Computed values

[DFT-PBEsol] Cu3K2CsAs2 (space group R-3m): C33 = 43.07 GPa, C44 = 20.32 GPa, maximum phonon frequency at Γ (simulation cell) = 293.0 1/cm, mixing energy relative to K3Cu3As2 and Cs3Cu3As2 in the R-3m structure = -18.40 meV atom⁻¹, Poisson's ratio ν_H in the Hill approximation = 0.264, polycrystalline P-wave velocity = 3.183 km s⁻¹
[DFT-PBEsol] AgGa3 (space group P4/mmm): C33 = 108.6 GPa, C44 = 7.93 GPa, orientationally averaged unscreened plasma frequency = 9.406 eV, in-plane Drude plasma frequency = 10.21 eV, Drude plasma frequency for light polarized along c = 7.554 eV, direction-averaged resistivity scaling figure of merit (ρ_0λ) = 7.624 10⁻¹⁶ Ω m²